Computed values

compound & system & functional & q_ads (Bader, net) [e] & adsorption-induced vacuum level shift [eV] \\
\hline
C2H4 adsorbed on single-layer WSe2 without a substrate & coverage 0.66 per nm², intact & r2SCAN+rVV10 & 0.00 & -0.03 \\